Calculations on an O atom (bonded to 3 Ga; 2.15 Å from the defect) at interstitial H (charge -1; as a hydroxyl; nearest metals Ga at 2.4 Å, Ga at 2.5 Å, Zn at 2.8 Å, Ga at 2.9 Å and Ga at 3.0 Å) in amorphous oxide of Ga and Zn in the atomic ratio 5:1 with r2SCAN meta-GGA (remark: such values missed their lab check; a learned potential made the glass; metals trap two of the electrons; includes a lasting rearrangement of the glass) yield a quadrupole coupling C_Q of ¹⁷O of 4.99 MHz and a field-gradient asymmetry η of 0.14.